Formula	System	Functional	Zero-point vibrational energy (ZPVE) correction to the barrier height from the adsorbed state [eV]	ZPE correction to the transition-state energy relative to the separated reactants [eV]	Zero-point vibrational energy (ZPVE) correction to the coadsorption energy of the two unreacted molecules [eV]	Zero-point energy correction to the reaction energy from separated reactants to separated products [eV]
Si(100)-(2×1), with one NH2 and one H on each dimer, and every NH2 on the same side of the row	etch step (*Si)2(*SiH)Si(NH2) + HF(g) + H2O(g) → (*Si)2SiF(NH2) + *SiH2 + H2O(g) (HF breaking the Si-Si dimer bond, with H2O as the proton's relay), 1.18 nm² cell	r2SCAN+rVV10	-0.12	0.07	0.19	0.03